DFT results

| Crystal | Space group | Case | Method | Remark | Result | experiment |
|---|---|---|---|---|---|---|
| substrate-free 1L-GaSe with one adsorbed Bi atom | - | - | dielectric-dependent range-separated hybrid r2SCAN | such values missed their lab check | transition level ε(0/+) measured from the VBM 1.47 eV; transition level ε(0/+) measured down from the CBM 2.27 eV; ε(+1/0) vs. vacuum -5.32 eV | - |
| 2H-MoS2 | #194 | iodine-on-sulfur substitution | HSE | a charge may not be stable; this method missed its lab check | transition level ε(-/0) measured from the VBM 1.39 eV; transition level ε(-/0) measured down from the CBM 0.05 eV | - |
| W_Hf in free-standing monolayer 1T-HfS2 | - | - | r2SCAN+rVV10 + SOC | such values missed their lab check | transition level ε(-/0) measured from the VBM 1.07 eV; transition level ε(-/0) measured down from the CBM 0.50 eV; ε(0/-1) vs. vacuum -5.58 eV | - |
| 4H-SiC | - | aluminum-on-carbon substitution, in its lowest form at each charge | DD-r2SCAN | the same atoms are lower as another defect; its two charges lie on unlike sites or axes; not checked against measurements | transition level ε(-/0) measured from the VBM 2.04 eV; dε(0/-1)/dP, referenced to the VBM 10 meV/GPa; pressure dependence of the (0/-1) level depth below EC, d(EC − ET)/dP -7 meV/GPa | SiC (4H, P63mc): defect level above the valence band 0.24 eV (for Al, acceptor, activation energy, approximate) |